First-principles data

DD-r2SCAN predicts that a nitrogen interstitial (N_i) in diamond cubic Si (net spin moment: 1 μB for charge 0, 0 μB for charge -1, metastable defect configuration for charge -1) (remark: such barriers missed their lab check, and real ones can be far lower) has a classical e⁻ capture barrier (CCD curve crossing, q_initial = 0) of 0.01 eV, a Marcus electron-capture barrier, q = 0 of 0.01 eV and a Marcus activation energy for hole capture by the defect in charge state -1 of 1.12 eV.
HSE06 on r2SCAN geometries predicts that a Ga atom (neighbours O at 1.81, 1.82 and 1.84 Å; H at 1.72 Å; nearest metal Zn at 2.94 Å; 1.72 Å from the defect) at an O vacancy holding one H (charge +1; as H on metal; the missing O was bonded to 1 In and 2 Ga; nearest metals Ga at 1.9 Å, Ga at 1.9 Å, In at 2.7 Å, Zn at 3.4 Å and In at 3.5 Å) in amorphous In-Ga-Zn-O (In:Ga:Zn = 1:3:2) (remark: such values missed their lab check; a learned potential made the glass) has a C_Q (e²qQ/h) of ⁷¹Ga of 27.9 MHz and an EFG asymmetry parameter η of 0.68.
r²SCAN gives an O vacancy holding two H (charge +1; with a neutral H atom or a hole on O) in amorphous InGaZnO4 (remark: not checked against measurements; a learned potential made the glass; such forms are almost never the stable ones; some sites aren't minima in HSE06; most sites ionize in HSE06) a site-averaged root-mean-square width of the overall ESR hyperfine envelope from In, Ga and H nuclei (5 sites) of 18.0 mT, a total In, Ga and H hyperfine broadening of the ESR signal (1σ), lowest of 5 sites of 15.5 mT, a largest overall EPR linewidth (standard deviation) from In, Ga and H hyperfine interactions across 5 sites of 22.7 mT and a SD (1σ) of the rms width of the whole EPR hyperfine pattern (In, Ga and H nuclei, 5 sites) of 3.2 mT.
PBEsol + Landauer transport predicts that the (111)-oriented rocksalt-TiN/fcc-Cu heterointerface with N termination on the TiN side (stacking from bottom to top, 9:13 coincidence cell, strain ≤ 0.8%, close-packed rows rotated by 14° from one crystal to the next) (remark: the same calculation in r2SCAN missed its lab check on sharp joins of pure metals; an idealized interface) has a RA of 1.53 fΩ m², an average reflection probability for electrons incident from the lower TiN of 67.9 %, a mean electron reflection probability for incidence from the upper Cu of 61.9 % and an areal Landauer conductance of 0.4241 ×10¹⁵ S/m².
optB88-vdW//r2SCAN+rVV10 gives the reaction Mo(PhEt)2 → C16H19Mo* + H* (by C-H scission, on the surface's metal atoms; Mo(PhEt)2 = bis(ethylbenzene)molybdenum) at a full inhibitor layer of 3-hexyne (bound by hexyne → C6H9* + ½ H2; 2.8 per nm²), less one molecule per cell, on clean TiN(100) surface (surface cell area 1.78 nm²) (remark: not checked against measurements; a structure isn't fully relaxed; an unconfirmed saddle) an E_TS − E(separated reactants) of 0.31 eV and a shift of the transition-state energy by the inhibitor, inhibited less uninhibited surface, each at its best site of 0.42 eV.
PBEsol gives the band of the antisymmetric C-H stretch of CH3 bonded to N (2 modes per cell) at the reacting site after the step N-H* + SiMe2(NMe2)2 → N-SiMe2(NMe2)* + HNMe2 on β-Si3N4(0001) surface terminated with 6.0 NH2 and 6.0 NH per nm² (1.5 nm² surface cell) (remark: not checked against measurements; the product may have lower forms) an IR band intensity per simulation cell (electric field along the surface normal) of 2.5 km/mol.
PBE0-D3(BJ)//ωB97X-D3(BJ) predicts that the gas-phase dissociative electron attachment e⁻ + MgEt(OH) → Mg(OH)⁻ + C2H5 (remark: not checked against measurements) has a thermodynamic threshold energy at 0 K of 1.14 eV.
LAK + Boltzmann transport with a constant mean free path predicts that LuAl in Pbcm (r2SCAN cell and atomic positions, with b > a > c) (remark: the same calculation in r2SCAN missed its lab check; the mean Hall coefficient's sign depends on the scattering that is assumed) has a normal Hall coefficient at 295 K (low field along a, negative for n-type conduction) of -0.214 ×10⁻¹⁰ m³/C, an ordinary Hall coefficient R_0 at 295 K in a weak field parallel to b (negative for electron-like carriers) of -2.39 ×10⁻¹⁰ m³/C, a 295 K low-field ordinary Hall coefficient (B along c, electrons negative, holes positive) of 0.233 ×10⁻¹⁰ m³/C and an orientationally averaged weak-field ordinary Hall coefficient at 295 K of -0.791 ×10⁻¹⁰ m³/C.
PBEsol gives BaAu2 in P6/mmm (r2SCAN structure) an areal ballistic conductance for transport normal to the (0001) plane of 0.207 ×10¹⁵ S/m², an areal ballistic conductance for transport normal to the (10-10) plane of 0.343 ×10¹⁵ S/m², an areal ballistic conductance for transport normal to the (11-20) plane of 0.343 ×10¹⁵ S/m² and an areal ballistic conductance for transport normal to the (10-11) plane of 0.311 ×10¹⁵ S/m².
harmonic transition-state theory on RPBE//rev-vdW-DF2 gives Si2H6* dissociation to 2 SiH3* on the Mo(110) surface covered with 2.9 (CH3)3CN per nm² (supercell area of 1.75 nm²) (remark: it may split as it lands; the path may rise further; only an estimate, as no saddle converged; the reactant is unbound in this method, so this means little) a log10 k_fwd (s⁻¹) at 200 °C of 2.4, a log10 k_fwd (s⁻¹) at 300 °C of 4.0 and a log10 k_fwd (s⁻¹) at 400 °C of 5.0.
harmonic transition-state theory on RPBE//rev-vdW-DF2 gives the step in which adsorbed CHC and adsorbed O react to give adsorbed C2 and adsorbed OH on Ru(10-15) (remark: a lower path, on which other bonds change too, may exist) a log10 of the site-normalized forward rate constant in s⁻¹ at unit coverages, 200 °C of -10.6, a log10 of the site-normalized forward rate constant in s⁻¹ at unit coverages, 300 °C of -6.5, a log10 of the site-normalized forward rate constant in s⁻¹ at unit coverages, 400 °C of -3.6 and a common logarithm of the rate constant of the back reaction in s⁻¹ per site, at 300 °C and unit coverages of -3.5.
CCSD(T)//PBE0-D3(BJ) predicts that the gas-phase reaction B(NH2)(NMe2)2 → B(NMe2)2 + NH2 (remark: not checked against measurements) has a bond dissociation enthalpy (BDE) at 298 K of 509.2 kJ/mol.
HSE06 gives the tin–vacancy complex (SnZn–VZn) in wurtzite ZnO (charge +1, spin 1/2, about C1 symmetry, nucleus: O with 3 Zn at 2.00 to 2.01 Å, with the most spin) a principal component of A(¹⁷O) with the smallest absolute value of 71.6 MHz, a ¹⁷O A-tensor eigenvalue of intermediate magnitude of 71.6 MHz, an oxygen-17 hyperfine interaction tensor eigenvalue farthest from zero of -307 MHz and a core correction A_1c to the ¹⁷O Fermi-contact hyperfine coupling of 109 MHz.
r2SCAN-D4//ωB97X-D3(BJ) predicts that the gas-phase dissociative electron attachment e⁻ + HNEt2 → CH3CH2NHCH2CH2 + H⁻ (parent molecule: diethylamine) (remark: not checked against measurements) has a thermodynamic threshold energy at 0 K of 3.40 eV.
r²SCAN predicts that the (10-11) surface of SiO2 in P3121 (α-quartz structure, 16.7 Å slab, relaxed in the 1×1 cell, a corrugated cut whose sides interlock by 0.76 Å, with O outermost on both sides, for the Si atom 1.42 Å below the outermost atom) (remark: the slab may have begun to change phase, so it may depend on the thickness; the indices depend on the axes' setting, which may be turned 180° about c from the usual one) has an outward displacement from the ideal bulk position of 0.02 angstrom, a displacement parallel to the surface from the ideal bulk site of 0.12 angstrom, a Bader effective charge Q of 3.26 e and a shortest Si-O interatomic distance of 1.617 angstrom.
PBEsol predicts that Si substituting for Al at the coincidence interface of RuAl(110) with Si-terminated 3C-SiC(111) (1 solute per 1.64 nm², 13:20 surface unit cell match, twist angle 16.1°, SiC strain 0.8% and -1.3%) (remark: the same calculation in r2SCAN missed its lab check; an idealized interface, with no sites tried inside the SiC; includes a transfer of charge that parted faces wouldn't have) has a Rice-Wang change in cleavage work per impurity atom (negative when embrittling), impurity left on the SiC side of the cleaved interface of 2.76 eV.
r2SCAN on r2SCAN+rVV10 geometries gives one NH3 molecule in amorphous porous organosilicate (SiCOH) with a 2:3 molar ratio of methyl groups to silicon (Si27C18O45H54 structural model) (most stable site in a single supercell, center 2.67 Å from the nearest unperturbed host atom, shortest guest–host distance d(H–H) = 2.64 Å) (remark: not checked against measurements; the glass is a bond-switching model) a binding energy of the dissolved species in the host (free gas as zero, negative if bound) of -0.21 eV.
r²SCAN gives an extra Bi atom in amorphous Al2O3 (charge +1, mean over cells' lowest sites) (remark: a learned potential made the glass) an electrons lost by Bi according to Bader charge analysis of 0.69 e and a total spin magnetic moment of 0 μ_B.
r²SCAN predicts that a native palladium interstitial (Pd_i) in Pd2Al3 in P-3m1 (remark: not checked against measurements; a lower path may exist) has a pressure derivative of the migration enthalpy, ∂H_m/∂p, for hops along c of 18.4 Å^3, an attempt frequency ν* along the c axis (Vineyard) of 2.0 THz and a magnitude of the imaginary frequency at the saddle point along c of 2.7 THz.
LDA gives Pca2₁ HfO2 with 3.12% Sr on cation sites, compensated by vacancies on 1.56% of O sites ((001) film with ε_xx = ε_yy = -1% in the film plane, one quasirandom Hf31SrO63 supercell, monodomain, index 1 for the long axis, index 3 for the polarization direction relative to fluorite) (remark: not checked against measurements) a C11 of 438 GPa, a C22 of 394 GPa, a C33 of 400 GPa, a C23 of 140 GPa, a C13 of 144 GPa and a C12 of 186 GPa.
PBEsol (partly with r2SCAN force constants) + T-matrix and Boltzmann transport gives a lithium interstitial (Li_i) in diamond-cubic Ge in Fd-3m (defect charge +1, carrier-phonon scattering not included) (remark: the same calculation in r2SCAN missed its lab check on dopants that give free carriers; the host's gap nearly or wholly closes in this functional) a concentration of defects at which the phonon thermal conductivity at 300 K falls by 10% of 1.1e+20 cm^-3.
ωB97M-V//ωB97X-D3(BJ) predicts that the gas-phase dissociation SiCl2(NMe2)⁻ → SiCl2⁻ + NMe2 (remark: not checked against measurements) has a ΔE of dissociation at 0 K of 3.42 eV.
r2SCAN+rVV10 predicts that a free-standing (100) film of 8 cation layers cut from tetragonal (P42/nmc) ZrO2 (indexed on a 3.6 × 3.6 × 5.2 Å cell, with 3 H2O taken up on each face per 37 Å² cell) (remark: not checked against measurements) has an avg. bond length of surface O (CN = 3) of 2.12 angstrom, an avg. Bader charge of surface O (CN = 3) of -1.32 e, a mean metal–ligand bond length of surface OH species attached to 1 metal centre of 2.07 angstrom, an average Bader charge of surface OH bonded to 1 cation of -0.70 e, an average bond length d_avg between surface OH and its 2 coordinating cations of 2.25 angstrom and a mean Bader charge of surface μ_2-OH of -0.71 e.
PBEsol gives a (001) superlattice of rock-salt MgO and BeO (4 and 2 cation planes in turn, stress-free, space group Pmn21, pseudocubic axes a ≤ b) (remark: not checked against measurements; the rock-salt cell is probably only metastable) a mean Mg polar displacement along the a axis of 0.122 angstrom, an average polar shift of Mg in the b direction of 0.122 angstrom, a mean Mg polar displacement ⟨u_c⟩ of 0.000 angstrom and an ionic polarisation (point-charge model, formal valences) of 54.2 μC/cm².
PBE0-D3(BJ)//ωB97X-D3(BJ) predicts that the gas-phase ion-pair formation e⁻ + Ir(iPr-amd) → Ir⁻ + iPr-amd⁺ (rearranged) + e⁻ (iPr-amd: N,N'-diisopropylacetamidinato) (remark: not checked against measurements) has a thermodynamic threshold energy at 0 K of 7.25 eV.
PBE0-D3(BJ) predicts that gaseous TePh2 has a magnitude of the dipole moment of 1.38 D, an ε_HOMO of -5.73 eV, a theoretical E_LUMO − E_HOMO of 4.83 eV, a ZPE correction to the electronic energy of 475.8 kJ/mol, a molar entropy under standard conditions of pressure, 298 K of 455 J/(mol K) and a calculated harmonic wavenumber of the strongest IR absorption band of 753 1/cm.
ωB97M-V//r2SCAN+rVV10 predicts that the reaction Ga* + 3 F* + Htfac(g) → Ga vacancy + GaF2(tfac)(g) + HF(g) (tfac = trifluoroacetylacetonate) at a top Ga atom (originally bonded to 3 F and 2 O) on F-terminated β-Ga2O3(010) (11.6 F/nm²) (1.37 nm² supercell) (remark: r2SCAN+rVV10 missed its lab check on which materials etch; the surface is metastable, as it has a lower form) has an energy change of the overall reaction per etched atom of 3.95 eV.
r2SCAN ΔSCF on r2SCAN+rVV10 geometries predicts that the clean (111) facet of bixbyite-structured Y2O3 (remark: its lab check passed, but had no case like this) has a binding energy E_b of the 1s level of interior oxygen approximately 4 Å deep (with respect to the vacuum level, aligned to one measured peak) of 533.81 eV.
r2SCAN-D4//rev-vdW-DF2 predicts that solid Zr(BH4)4 (molecular crystal, space group P-43m, 1 formula unit per primitive cell) (remark: the same calculation in rev-vdW-DF2 missed its lab check on differences between like compounds; melting and decomposition are ignored; the crystal has an imaginary mode) has a log10 vapour pressure (Pa) at -25 °C of 4.4, a log10 vapour pressure (Pa) at 25 °C of 5.9, a log10 vapour pressure (Pa) at 75 °C of 6.9 and a temperature at which the vapour pressure of the solid reaches 1 Torr of 197 K.
r2SCAN-D4//ωB97X-D3(BJ) gives the gas-phase dissociative ionization e⁻ + Se(OH)(OMe) → Se(OH) + OCH3⁺ (rearranged) + 2 e⁻ (remark: not checked against measurements) a thermodynamic threshold energy at 0 K of 9.70 eV.
r2SCAN with HSE06 band edges predicts that a boron interstitial (B_i) in YAl3N4 in Cm (chemically ordered alloy, elemental reservoirs (Δμ_i = 0 for all species)) (remark: a lower state may be missing; the guest may have taken a host atom's site; an unsure finite-size correction; not checked against measurements) has an E_form (E_F at midgap) of -0.12 eV and a stable charge state q at midgap E_F of 3 e.
HSE06 on r2SCAN+rVV10 geometries predicts that non-polar orthorhombic (Pbcn) Hf0.5Zr0.5O2 (clamped to the polar phase's (001) plane at -2% biaxial strain, in its own lowest orientation, one quasi-random Hf16Zr16O64 cell) (remark: not checked against measurements) has a shift of the highest occupied level from its position in the polar Pca2_1 film, using anion alignment of -0.43 eV and an E_CBM − E_CBM(polar Pca21 film), aligned at the anions of 0.17 eV.